{"formula": "La2Te5", "sg": "P21/m", "case": "P incorporated on the Te sublattice (P_Te) (site 5 of 5), 1 out of 20", "xc": "rVV10", "remark": "doubtful: it relaxed to a cell whose proportions differ from the given one's by over 8%", "density of electronic states g(E) within roughly 0.4 eV on either side of the Fermi level [states/eV per atom]": 0.254}
{"formula": "Mg2La8In(001) surface", "sg": "C2/m", "case": "slab thickness = 22.8 Å", "xc": "SOGGA", "density of electronic states g(E) within roughly 0.2 eV on either side of the Fermi level [states/eV per atom]": 1.227}
{"formula": "Heusler ZrNi2Ga(110) surface", "case": "slab thickness = 8.5 Å", "xc": "PET-MAD-S 1.6 (machine-learned potential)", "surface energy [J m⁻²]": 1.69}
{"formula": "Y4AlS3", "sg": "Cmmm", "case": "neutral Y vacancy (V_Y) (next to 2 Al and 4 S), relative to the pure elements, supercell of 32 atoms", "xc": "SOGGA", "remark": "doubtful: it includes the strain energy of another functional's geometry", "defect formation enthalpy ΔH_f [eV]": 2.70}
{"formula": "Ba2LaRuO6", "sg": "R-3", "case": "Y substituting for La, 1 in 4", "xc": "PBEsol+DMFT", "remark": "not the ground state", "maximum PM-phase persistent d-shell moment [μ_B]": 2.400, "largest instantaneous d-shell magnetic moment [μ_B]": 2.710}
{"formula": "Li2YBiTe4", "sg": "P2/m", "case": "neutral Li-on-Te antisite (Li_Te) (next to 2 Bi, 3 Li and 1 Y), relative to the pure elements, supercell of 32 atoms", "xc": "mBEEF", "remark": "doubtful: it includes the strain energy of another functional's geometry", "defect formation enthalpy ΔH_f [eV]": 1.33}
{"formula": "TlSbTeO6", "sg": "P312", "xc": "hybrid DFT (HSE06)", "volume per atom [Å^3/atom]": 17.0}
{"formula": "Mg7Au2In", "sg": "I4/mmm", "case": "neutral In vacancy (V_In), supercell of 50 atoms", "xc": "DFT (r2SCAN)", "density of electronic states g(E) within roughly 0.4 eV on either side of the Fermi level [states/eV per atom]": 0.368}
{"formula": "Zn4S3Te", "sg": "P-4m2", "case": "neutral O interstitial, 32-atom cell, from the pure elements", "xc": "DFT (PBEsol)", "defect formation enthalpy ΔH_f [eV]": -0.48}
{"formula": "LaCoRhPt3", "sg": "Imma", "xc": "DFT (LDA)", "remark": "not the ground state", "density of electronic states g(E) within roughly 0.4 eV on either side of the Fermi level [states/eV per atom]": 1.119, "spin polarization near the Fermi level [%]": -24.41, "maximum site-projected spin moment [μ_B]": 1.169}
{"formula": "MnFe3Co", "sg": "Imm2", "case": "(110) surface, 4.0 Å film", "xc": "mBEEF", "remark": "doubtful: it includes the strain energy of another functional's geometry", "surface energy [J m⁻²]": 1.85}
{"formula": "ordered Rb1.5K0.5CuP", "sg": "Pm", "case": "neutral P vacancy (V_P) (8-fold site), supercell of 32 atoms", "xc": "DFT (PBEsol)", "remark": "doubtful", "total spin magnetic moment of the cell [μ_B]": 0.229, "maximum site-projected spin moment [μ_B]": 0.009}
{"formula": "ordered SnGeSe0.5S2.5", "sg": "P21", "xc": "rev-vdW-DF2", "average electron effective mass [m0]": 0.85}
{"formula": "Ni5As", "sg": "C2/m", "xc": "DFT (PBEsol)", "Debye temperature (elastic) [K]": 390.0}
{"formula": "ordered Cs0.75Rb0.25PbBr3", "sg": "Im-3m", "xc": "SCAN", "remark": "doubtful: it includes the strain energy of another functional's geometry", "heat of formation [eV atom⁻¹]": -1.54}
{"formula": "UPdIn(10-10) surface", "sg": "P-62m", "case": "slab thickness = 6.2 Å", "xc": "DFT (PBEsol)", "net spin moment [Bohr magnetons per atom]": 0.99}